Simulation summary

crystal	system	functional	remark	bond dissociation energy (BDE) at 0 K [eV]
gas-phase dissociation SnMe(vinyl) → SnMe + C2H3	-	r²SCAN-D4//ωB97X-D3(BJ)	not checked against measurements	2.57
gas-phase dissociation AlMeCl → AlMe + Cl	-	PBE0-D3(BJ)//ωB97X-D3(BJ)	not checked against measurements	3.73
reaction RuO3F(g) → RuO3(g) + F(g)	-	CCSD(T)//ωB97X-D3(BJ)	not checked against measurements; some of this molecule's thresholds have a large triples correction	2.77
the gas-phase dissociation CH2FI → CHFI + H	-	B2GP-PLYP-D3(BJ)//ωB97X-D3(BJ)	not checked against measurements	4.12
gas-phase dissociation Pt(acac)2 → Pt(acac) + acac	acac: acetylacetonato	r²SCAN-D4//ωB97X-D3(BJ)	not checked against measurements	5.04
reaction SeO(g) → Se(g) + O(g)	-	CCSD(T)//ωB97X-D3(BJ)	not checked against measurements	4.29
gas-phase dissociation SnMe(CF3) → SnMe + CF3	-	CCSD(T)//ωB97X-D3(BJ)	not checked against measurements	2.51
reaction SiH2(AsH3)(g) → SiH(AsH3)(g) + H(g)	-	CCSD(T)//ωB97X-D3(BJ)	not checked against measurements	3.21
the gas-phase dissociation AlMe3(SMe2) → AlMe2(SMe2) + CH3	-	B2GP-PLYP-D3(BJ)//ωB97X-D3(BJ)	not checked against measurements	3.54
reaction HfH2Cl2(g) → HfH2Cl(g) + Cl(g)	-	ωB97M-V//ωB97X-D3(BJ)	not checked against measurements	5.53
gas-phase dissociation TeHEt → TeH + C2H5	-	PBE0-D3(BJ)//ωB97X-D3(BJ)	not checked against measurements	2.10
gas-phase dissociation BMe(NH2)2 → BMe(NH2) + NH2	-	CCSD(T)//ωB97X-D3(BJ)	not checked against measurements	5.43
gas-phase dissociation 2-C4F6 → CF3CCCF2 + F	parent molecule: hexafluoro-2-butyne	r²SCAN-D4//ωB97X-D3(BJ)	not checked against measurements	4.63
the gas-phase dissociation Ta(NtBu)Cl → TaCl + NtBu	-	ωB97M-V//ωB97X-D3(BJ)	not checked against measurements; includes a large, rough spin-orbit shift; spin-contaminated; a ground state's spin is unsure	5.75
reaction SbFCl2(g) → SbCl2(g) + F(g)	-	CCSD(T)//ωB97X-D3(BJ)	not checked against measurements	4.69
reaction CoO(OH)2(g) → Co(OH)2(g) + O(g)	-	B2GP-PLYP-D3(BJ)//ωB97X-D3(BJ)	not checked against measurements	1.61